Computed values

crystal & symmetry & functional & remark & net spin moment [Bohr magnetons per atom] \\
\hline
CoFe$_{5}$Ge$_{6}$ & P2/m, monoclinic & DFT-r2SCAN & - & 0.0 \\
B3AsS2 & R3m & DFT-r2SCAN & - & 0.0 \\
WICl2 & Cmcm & r²SCAN+U+rVV10 & - & 0.0 \\
CsCu$_{2}$Se$_{4}$V & Ama2, orthorhombic & DFT-r2SCAN & - & 0.0 \\
double perovskite Ca$_{2}$NiO$_{6}$W & - & DFT-r2SCAN & - & 0.0 \\
MgS$_{2}$Tl$_{2}$ & P$\bar{3}$m1, trigonal & r²SCAN+rVV10 & - & 0.0 \\
EuO$_{6}$SrZr$_{2}$ & Pmn2$_{1}$, orthorhombic & DFT-r2SCAN & the magnetic order is undecided & 0.7 \\
MoN$_{4}$SiSr & I$\bar{4}$, tetragonal & DFT-PBE & - & 0.0 \\
Na4Al3Si3O12(O2) & P1 & DFT-r2SCAN & the magnetic order is undecided & 0.0 \\
Mg2AlTaO6 & R3 & DFT-r2SCAN & - & 0.0 \\
B$_{2}$Mg$_{2}$Ni$_{7}$Sc & R$\bar{3}$m, rhombohedral & DFT-r2SCAN & - & 0.0 \\
Cs$_{2}$O$_{3}$Po & P$\bar{3}$, trigonal & DFT-r2SCAN & - & 0.0 \\
UMn2 & C2/m & DFT-r2SCAN & - & 0.0 \\
LiVMoO6 & Cc & DFT-PBE & - & 0.0 \\
CrI2 & P312 & r²SCAN+rVV10 & - & 1.3 \\
In$_{2}$Li$_{2}$S$_{5}$Zn & P$\bar{1}$, triclinic & DFT (LDA) & - & 0.0 \\
MnO$_{4}$Pt & Cmmm, orthorhombic & DFT-r2SCAN & - & 0.0 \\
AsCs$_{3}$ & I4/m, tetragonal & r²SCAN+rVV10 & - & 0.0 \\
Cu$_{2}$F$_{10}$Mn$_{3}$ & P$\bar{1}$, triclinic & r²SCAN+U & - & 0.9 \\
Ni$_{3}$SiW$_{2}$ & R$\bar{3}$m, rhombohedral & DFT-PBE & - & 0.0 \\
Cd(OH)$_{2}$·3H$_{2}$O & C2, monoclinic & r²SCAN+rVV10 & - & 0.0 \\
Cs2MnF6 & Fm-3m & r²SCAN+U+rVV10 & the magnetic order is undecided & 0.3 \\
LiNSr & P4$_{2}$/mmc, tetragonal & DFT-r2SCAN & - & 0.0 \\
BrFYb & P4/nmm, tetragonal & PBE0 & - & 0.0 \\
Li3Cu2ZnIn2 & I-4m2 & DFT-r2SCAN & - & 0.0 \\
ordered NiTe$_{0.25}$S$_{1.75}$ & R3, rhombohedral & DFT-r2SCAN & - & 0.0 \\
CsCuZrTe3 & P21/m & r²SCAN+rVV10 & - & 0.0 \\
AlAsO$_{4}$ & I4$_{1}$md, tetragonal & DFT-r2SCAN & - & 0.0 \\
HfK$_{2}$S$_{3}$ & C2/c, monoclinic & DFT-r2SCAN & - & 0.0 \\
CdMn$_{3}$S$_{4}$ & I$\bar{4}$2m, tetragonal & DFT-r2SCAN & - & 0.0 \\
BeCl$_{6}$CuTl$_{2}$ & P$\bar{1}$, triclinic & r²SCAN+rVV10 & - & 0.0 \\
GaNi$_{6}$Se$_{2}$ & I4mm, tetragonal & DFT-PBEsol & - & 0.0 \\